MoNiP8 (P-31c) (r2SCAN structure) was studied in r2SCAN with spin–orbit coupling + Boltzmann transport with a constant relaxation time (remark: the same calculation in r2SCAN missed its lab check on Hall coefficients for a constant mean free path; the mean Hall coefficient's sign depends on the scattering that is assumed), where its ordinary RH at 295 K (H ∥ a, low-field limit, negative if electron-like) equals -26.0 ×10⁻¹⁰ m³/C, its initial slope dρ_H/dB of the ordinary Hall resistivity at 295 K for B ∥ c (negative if electron-like) equals -33.7 ×10⁻¹⁰ m³/C and its directional mean of the ordinary Hall coefficient for ωcτ ≪ 1 at 295 K (RH < 0 for electrons) equals -28.6 ×10⁻¹⁰ m³/C.
AsLaRh (I4₁md, no. 109) (r2SCAN structure) was studied in LAK + Boltzmann transport with a constant mean free path (remark: the same calculation in r2SCAN missed its lab check; a component's sign depends on the scattering that is assumed), where its ordinary RH at 295 K (H ∥ a, low-field limit, negative if electron-like) equals 4.56 ×10⁻¹⁰ m³/C, its initial slope dρ_H/dB of the ordinary Hall resistivity at 295 K for B ∥ c (negative if electron-like) equals 0.332 ×10⁻¹⁰ m³/C and its directional mean of the ordinary Hall coefficient for ωcτ ≪ 1 at 295 K (RH < 0 for electrons) equals 3.15 ×10⁻¹⁰ m³/C.
Within r2SCAN with spin–orbit coupling + Boltzmann transport with a constant relaxation time, I₃La₃Ru (P2₁/m, no. 11) (r2SCAN structure, axes b < a < c) (remark: the same calculation in r2SCAN missed its lab check on Hall coefficients for a constant mean free path; without dispersion, so weakly bound layers or chains may lie too far apart; its Fermi surface is small, so slight doping could change this greatly; it has a gap, or nearly one, in some functional, so may be no metal; so anisotropic that a polycrystal's value can lie far from the mean) is found to have a directional mean of the ordinary Hall coefficient for ωcτ ≪ 1 at 295 K (RH < 0 for electrons) of 324 ×10⁻¹⁰ m³/C.
Within r2SCAN + Boltzmann transport with a constant mean free path, STa₆ (P-1, no. 2) (r2SCAN structure, axes a < c < b) (remark: this method missed its lab check; the mean Hall coefficient's sign depends on the scattering that is assumed; the bands' parts of the mean Hall coefficient nearly cancel, so unequal scattering could change even its sign) is found to have a directional mean of the ordinary Hall coefficient for ωcτ ≪ 1 at 295 K (RH < 0 for electrons) of 3.35 ×10⁻¹⁰ m³/C.
Heusler Ni2NbGa (Fm-3m) (r2SCAN structure) was studied in r2SCAN with spin–orbit coupling + Boltzmann transport with a constant relaxation time (remark: the same calculation in r2SCAN missed its lab check on Hall coefficients for a constant mean free path; the lattice has imaginary phonons at 295 K in one or more functionals), where its ordinary Hall coefficient for ωcτ ≪ 1 at 295 K (RH < 0 for electrons) equals 1.60 ×10⁻¹⁰ m³/C.
Within LAK + Boltzmann transport with a constant mean free path, In₉Ni₄Y₁₁ (Cmmm, no. 65) (r2SCAN structure, axes c < a < b) (remark: the same calculation in r2SCAN missed its lab check; the mean Hall coefficient's sign depends on the scattering that is assumed; so anisotropic that a polycrystal's value can lie far from the mean) is found to have an ordinary RH at 295 K (H ∥ a, low-field limit, negative if electron-like) of -6.15 ×10⁻¹⁰ m³/C, an ordinary low-field Hall coefficient RH for B ∥ b at 295 K (negative for electrons) of -3.99 ×10⁻¹⁰ m³/C, an initial slope dρ_H/dB of the ordinary Hall resistivity at 295 K for B ∥ c (negative if electron-like) of 19.9 ×10⁻¹⁰ m³/C and a directional mean of the ordinary Hall coefficient for ωcτ ≪ 1 at 295 K (RH < 0 for electrons) of 3.27 ×10⁻¹⁰ m³/C.
Within LAK + Boltzmann transport with a constant relaxation time, La4C2Br5 (Immm) (r2SCAN structure, axes a < b < c) (remark: the same calculation in r2SCAN missed its lab check on Hall coefficients for a constant mean free path; without dispersion, so weakly bound layers or chains may lie too far apart; a component's sign depends on the scattering that is assumed; may not be converged; so anisotropic that a polycrystal's value can lie far from the mean; numerically unsure, as it hardly conducts in one direction) is found to have an ordinary RH at 295 K (H ∥ a, low-field limit, negative if electron-like) of -86.0 ×10⁻¹⁰ m³/C, an ordinary low-field Hall coefficient RH for B ∥ b at 295 K (negative for electrons) of -17.1 ×10⁻¹⁰ m³/C, an initial slope dρ_H/dB of the ordinary Hall resistivity at 295 K for B ∥ c (negative if electron-like) of -23.6 ×10⁻¹⁰ m³/C and a directional mean of the ordinary Hall coefficient for ωcτ ≪ 1 at 295 K (RH < 0 for electrons) of -42.2 ×10⁻¹⁰ m³/C.
Within r2SCAN with spin–orbit coupling + Boltzmann transport with a constant relaxation time, AsLa₅Pb₃ (P6₃/mcm, no. 193) (r2SCAN structure) (remark: the same calculation in r2SCAN missed its lab check on Hall coefficients for a constant mean free path; its Fermi surface is small, so slight doping could change this greatly; the mean Hall coefficient's sign depends on the scattering that is assumed) is found to have an ordinary RH at 295 K (H ∥ a, low-field limit, negative if electron-like) of -45.7 ×10⁻¹⁰ m³/C, an initial slope dρ_H/dB of the ordinary Hall resistivity at 295 K for B ∥ c (negative if electron-like) of -591 ×10⁻¹⁰ m³/C and a directional mean of the ordinary Hall coefficient for ωcτ ≪ 1 at 295 K (RH < 0 for electrons) of -228 ×10⁻¹⁰ m³/C.
GePdZr (Pnma, no. 62) (r2SCAN structure, axes b < a < c) was studied in r2SCAN with spin–orbit coupling + Boltzmann transport with a constant mean free path (remark: the same calculation in r2SCAN missed its lab check; its Fermi surface is small, so slight doping could change this greatly), where its ordinary RH at 295 K (H ∥ a, low-field limit, negative if electron-like) equals -293 ×10⁻¹⁰ m³/C, its ordinary low-field Hall coefficient RH for B ∥ b at 295 K (negative for electrons) equals 98.7 ×10⁻¹⁰ m³/C, its initial slope dρ_H/dB of the ordinary Hall resistivity at 295 K for B ∥ c (negative if electron-like) equals 93.6 ×10⁻¹⁰ m³/C and its directional mean of the ordinary Hall coefficient for ωcτ ≪ 1 at 295 K (RH < 0 for electrons) equals -33.5 ×10⁻¹⁰ m³/C.
LaRhSi (P2₁3, no. 198) (r2SCAN structure) was studied in r2SCAN + Boltzmann transport with a constant mean free path (remark: this method missed its lab check), where its ordinary Hall coefficient for ωcτ ≪ 1 at 295 K (RH < 0 for electrons) equals 10.5 ×10⁻¹⁰ m³/C.
NiPTa (Pnma, no. 62) (r2SCAN structure, axes b < a < c) was studied in HSE06 + Boltzmann transport with a constant relaxation time (remark: the same calculation in r2SCAN missed its lab check on Hall coefficients for a constant mean free path), where its ordinary RH at 295 K (H ∥ a, low-field limit, negative if electron-like) equals 9.11 ×10⁻¹⁰ m³/C, its ordinary low-field Hall coefficient RH for B ∥ b at 295 K (negative for electrons) equals 37.3 ×10⁻¹⁰ m³/C, its initial slope dρ_H/dB of the ordinary Hall resistivity at 295 K for B ∥ c (negative if electron-like) equals -25.1 ×10⁻¹⁰ m³/C and its directional mean of the ordinary Hall coefficient for ωcτ ≪ 1 at 295 K (RH < 0 for electrons) equals 7.09 ×10⁻¹⁰ m³/C.
Within HSE06 + Boltzmann transport with a constant relaxation time, Hf₂Pt₃ (I4/mmm, no. 139) (r2SCAN structure) (remark: the same calculation in r2SCAN missed its lab check on Hall coefficients for a constant mean free path; the lattice has imaginary phonons at 295 K in one or more functionals; a component's sign depends on the scattering that is assumed) is found to have an ordinary RH at 295 K (H ∥ a, low-field limit, negative if electron-like) of 0.762 ×10⁻¹⁰ m³/C, an initial slope dρ_H/dB of the ordinary Hall resistivity at 295 K for B ∥ c (negative if electron-like) of 0.208 ×10⁻¹⁰ m³/C and a directional mean of the ordinary Hall coefficient for ωcτ ≪ 1 at 295 K (RH < 0 for electrons) of 0.578 ×10⁻¹⁰ m³/C.
Pd₂Si₃Y₃ (Cmcm, no. 63) (r2SCAN structure, axes a < b < c) was studied in PBEsol + Boltzmann transport with a constant mean free path (remark: the same calculation in r2SCAN missed its lab check; so anisotropic that a polycrystal's value can lie far from the mean), where its ordinary RH at 295 K (H ∥ a, low-field limit, negative if electron-like) equals -3.61 ×10⁻¹⁰ m³/C, its ordinary low-field Hall coefficient RH for B ∥ b at 295 K (negative for electrons) equals 3.96 ×10⁻¹⁰ m³/C, its initial slope dρ_H/dB of the ordinary Hall resistivity at 295 K for B ∥ c (negative if electron-like) equals 9.66 ×10⁻¹⁰ m³/C and its directional mean of the ordinary Hall coefficient for ωcτ ≪ 1 at 295 K (RH < 0 for electrons) equals 3.34 ×10⁻¹⁰ m³/C.
Within HSE06 + Boltzmann transport with a constant relaxation time, hexagonal PdTe (r2SCAN structure) (remark: the same calculation in r2SCAN missed its lab check on Hall coefficients for a constant mean free path; the mean Hall coefficient's sign depends on the scattering that is assumed) is found to have an ordinary RH at 295 K (H ∥ a, low-field limit, negative if electron-like) of 1.88 ×10⁻¹⁰ m³/C, an initial slope dρ_H/dB of the ordinary Hall resistivity at 295 K for B ∥ c (negative if electron-like) of -1.35 ×10⁻¹⁰ m³/C and a directional mean of the ordinary Hall coefficient for ωcτ ≪ 1 at 295 K (RH < 0 for electrons) of 0.802 ×10⁻¹⁰ m³/C.
Within LAK + Boltzmann transport with a constant relaxation time, Ba₂Cu₃P₄ (Ibam, no. 72) (r2SCAN structure, axes c < a < b) (remark: the same calculation in r2SCAN missed its lab check on Hall coefficients for a constant mean free path) is found to have an ordinary RH at 295 K (H ∥ a, low-field limit, negative if electron-like) of 8.77 ×10⁻¹⁰ m³/C, an ordinary low-field Hall coefficient RH for B ∥ b at 295 K (negative for electrons) of 10.6 ×10⁻¹⁰ m³/C, an initial slope dρ_H/dB of the ordinary Hall resistivity at 295 K for B ∥ c (negative if electron-like) of 11.3 ×10⁻¹⁰ m³/C and a directional mean of the ordinary Hall coefficient for ωcτ ≪ 1 at 295 K (RH < 0 for electrons) of 10.2 ×10⁻¹⁰ m³/C.
Ca₃Pd₂ (R-3, no. 148) (r2SCAN structure) was studied in LAK + Boltzmann transport with a constant relaxation time (remark: the same calculation in r2SCAN missed its lab check on Hall coefficients for a constant mean free path; a component's sign depends on the scattering that is assumed), where its ordinary RH at 295 K (H ∥ a, low-field limit, negative if electron-like) equals -3.87 ×10⁻¹⁰ m³/C, its initial slope dρ_H/dB of the ordinary Hall resistivity at 295 K for B ∥ c (negative if electron-like) equals -11.2 ×10⁻¹⁰ m³/C and its directional mean of the ordinary Hall coefficient for ωcτ ≪ 1 at 295 K (RH < 0 for electrons) equals -6.32 ×10⁻¹⁰ m³/C.